{"formula": "B-O bond breaking by aqueous HF etchant in a B(OH)2-OSi(OH)3 cluster model of BSG (borosilicate glass)", "case": "2 further explicit waters, etchant at 1 mol/L, associative path", "xc": "ωB97M-V/SMD//B3LYP-D4", "remark": "this method missed its lab check", "relative electronic energy of the pre-reactive complex (separated reactants set to zero) [kJ/mol]": -39.3, "ΔE_el(separated reactants → TS1, B–F formation + H transfer) [kJ/mol]": -7.4, "electronic energy of the first intermediate (adduct) relative to the separated reactants [kJ/mol]": -38.6, "E_el(TS2, H transfer) − E_el(separated reactants) [kJ/mol]": -19.7, "E_elec rel. to isolated reactants (2nd intermediate, adduct) [kJ/mol]": -25.2, "electronic energy of TS3 (B-O bond cleavage) relative to the separated reactants [kJ/mol]": -24.2}
{"formula": "bare 4H-SiC(11-20)", "case": "Cl atom (bonded to Si of the surface) of reacted SiH2Cl2 (split into ClH2Si (on C and Si) and Cl (on Si)), coverage 0.93 per nm²", "xc": "r²SCAN ΔSCF on r²SCAN+rVV10 geometries", "remark": "its lab check passed, but had no case like this; other products may be lower", "Cl 2p3/2 core-level binding energy (CLBE, from the surface's pre-adsorption vacuum level, aligned to one measured peak) [eV]": 204.26}
{"formula": "HfN", "sg": "Fm-3m", "case": "Ar migration by the interstitial mechanism, at rest Ar takes a site of N and pushes that atom out", "xc": "r²SCAN + harmonic transition-state theory", "remark": "not checked against measurements; the small cell strains the interstitial, raising its energy; the small cell strains the saddle, raising its energy; one saddle of the network is mostly a move of host atoms, with an assumed prefactor; most of the impurity would be trapped at vacancies, so a measured diffusivity would be lower", "log₁₀ D (D in m²/s) at 100 °C": -36.1, "log₁₀ D (D in m²/s) at 400 °C": -23.0, "log₁₀ D (D in m²/s) at 800 °C": -16.9, "apparent activation energy of the diffusion coefficient at 400 °C [eV]": 2.18, "log10 D_0 (D_0 in m²/s, T = 400 °C)": -6.6}
{"formula": "hydroxylated monoclinic HfO2(-111) with terminal and bridging OH densities of 2.3 and 2.3 nm⁻² respectively", "case": "band of the O-H stretch of OH bonded to Hf (one mode per cell) at the reacting site before the step O-H* + AlMe3 → O-AlMe2* + CH4, 1.3 nm² cell", "xc": "DFT-PBEsol", "average length of the stretching bonds [Å]": 0.972}
{"formula": "SiH3SiH(a) → SiH3(a) + SiH(a), CoSi2(110), Co/Si termination", "xc": "rev-vdW-DF2", "remark": "this method missed its lab check; the barrier may be far too high, as the path may not begin at the reactant's lowest pose", "reaction barrier measured from the adsorbed reactant [eV]": 1.02}
{"formula": "bare Si(100) in the p(2×2) buckled-dimer reconstruction", "case": "C atom (in C5H5Mg; bonded to H, 2 C and Mg; one of 5 alike) of the adsorbed product of the step MgCp2 → Mg(C5H5)* + C5H5*, coverage 0.85 per nm²", "xc": "PBEsol ΔSCF on r²SCAN+rVV10 geometries", "remark": "not checked against measurements; the product may have lower forms", "carbon 1s core-electron binding energy shift (ΔCEBE) relative to the C site bonded to H, 2 C and Mg in a free magnesocene molecule [eV]": -0.93}
{"formula": "bixbyite Dy2O3", "case": "Cr interstitial defect (Cr_i)", "xc": "DFT-r2SCAN", "remark": "a lower state may be missing; 4f moments left out", "m_loc(Cr), q = +4, PAW-sphere projection [Bohr magnetons]": 1.71, "m_loc(Cr), q = +3, PAW-sphere projection [Bohr magnetons]": 2.55, "m_loc(Cr), q = +2, PAW-sphere projection [Bohr magnetons]": 3.21, "m_loc(Cr), q = +1, PAW-sphere projection [Bohr magnetons]": 0.84}
{"formula": "Rh", "sg": "Fm-3m", "case": "cleavage through a sheet of W on Rh sites in the (111) plane, 4.0 W per nm² or 1 per 4 primitive cells of the plane, neutral cell, cut between atomic planes 2.19 Å apart", "xc": "PBEsol on rescaled r²SCAN geometries", "remark": "the same calculation in r2SCAN missed its lab check; may be of another magnetic state", "segregation energy per W atom from the bulk to the relaxed fracture surface (negative for an embrittler) [eV]": 0.54, "relative change in relaxed work of separation with respect to the pure crystal [%]": 7.1}
{"formula": "As vacancy near the interface of pseudomorphic In0.5Al0.5As on In0.5Ga0.5As(001)", "case": "2.2 Å into the In0.5Al0.5As from interface 1, at a site bonded to 2 Al + 2 In", "xc": "DFT-HSE06", "remark": "one site in one model; one charge is only metastable; the defect moves or rebonds away from this site; includes a wider rearrangement of the stack; not converged with the cell's size; this method missed its lab check", "E_T,vert(-2→-3) − E_V(In0.5Ga0.5As) [eV]": 1.36, "relaxation energy after the vertical transition from charge -2 to -3 [eV]": 0.27, "E_T,vert(-3→-2) − E_V(In0.5Ga0.5As) [eV]": 0.84, "relaxation energy after the vertical transition from charge -3 to -2 [eV]": 0.25, "ΔQ (-2/-3) [amu^½ Å]": 6.2}
{"formula": "Si–Si bond breaking by HF attack on SiF3-SiH2F in water (cluster model for Si)", "case": "3 further explicit waters, etchant at 1 mol/L, associative path", "xc": "DLPNO-CCSD(T)/CBS//B3LYP-D4 plus ωB97M-V/SMD solvation", "remark": "this method missed its lab check; the change with temperature is unreliable", "log10 of the per-bond transition state theory rate in s⁻¹ at 80 °C in 1 M etchant": -5.2}
{"formula": "ordered Hf0.5Zr0.5O2", "sg": "Pc", "case": "Sc-La pair (ScHf–LaZr), an ordered alloy, in its lowest form at each charge", "xc": "DD-r²SCAN", "remark": "not checked against measurements", "lowest eigenvalue of the elastic dipole tensor in charge state 0 (positive for lattice expansion) [eV]": 13.5, "middle principal value of the elastic dipole tensor P_ij at q = 0 (positive = expands the crystal) [eV]": 17.2, "largest principal value of the elastic dipole tensor in charge state 0 (positive for lattice expansion) [eV]": 23.5}
{"formula": "alpha-quartz SiO2", "sg": "P3221", "case": "K interstitial defect (K_i), charge 0, spin 1/2, about C1 symmetry, nucleus: O with 2 Si at 1.61 to 1.74 Å and 1 K at 2.40 Å, 1.74 Å from the atom with the most spin", "xc": "DFT-HSE06", "remark": "this charge is never the stable one", "p-projected spin magnetization within the atom's PAW sphere [electrons]": 0.010}